First-principles data

phonons alone in PBEsol, at 300 K run on ZrNbTc (No. 129) finished: electronic mean free path ℓ at T = 300 K = 6.4 nm
phonons alone in PBEsol, at 300 K run on YHf2N3 (No. 164) finished: electronic mean free path ℓ at T = 300 K = 8.3 nm
phonons alone in PBEsol, at 300 K run on ordered YSe0.8S0.2 (No. 166) finished: electronic mean free path ℓ at T = 300 K = 3.8 nm
the Boltzmann equation for a metal (on r2SCAN's electron-phonon coupling, with PBEsol's spin-orbit correction) run on LiCaPb (No. 187) finished: electronic mean free path ℓ at T = 300 K = 5.59 nm, ρph(300 K) from r2SCAN with any SOC correction = 77.83 μΩ·cm, ρ(300 K) for 8 nm × 8 nm wire (r2SCAN, SOC-corrected where applicable) = 122.0 μΩ·cm, τ_Drude (300 K, r2SCAN, SOC-corrected where applicable) = 13.6 fs, ratio of worst-direction to best-direction resistivity in r2SCAN, after any SOC correction = 1.51, phonon-limited resistivity at 300 K along the most conductive direction (r2SCAN, with any spin-orbit correction) = 69.03 μΩ·cm